Lu on Hf's site next to S on O's site in monoclinic HfO2 (space group P21/c) (charge -1, on the O site with 3 Hf at 2.04 to 2.14 Å) was studied in r²SCAN (remark: such values missed their lab check, which had only other elements; the frozen core may make Hf's shifts 10 to 20% too large), where its Hf 4f E_B(defective) − E_B(pristine) in the initial-state picture for an atom 2.7 Å from the defect centre equals -0.28 eV, its Hf 4f E_B(defective) − E_B(pristine) in the initial-state picture for an atom 2.8 Å from the defect centre equals -0.30 eV and its Hf 4f E_B(defective) − E_B(pristine) in the initial-state picture for an atom 4.0 Å from the defect centre equals -0.11 eV.